Calculated properties

Crystal	Space group	System	Functional	Remark	²⁷Al quadrupolar coupling constant [MHz]	Local spin population from Voronoi analysis [electrons]
wurtzite AlN	P63mc	Zn on Al's site next to a vacancy of Al, charge 0, spin 1, about Cs symmetry, nucleus: Al with 4 N at 1.85 to 1.90 Å, 4.66 Å from the atom with the most spin, mean of 2 alike	r2SCAN on HSE06 geometries	the ground state is unsure; may be spin-contaminated	3.13	-0.001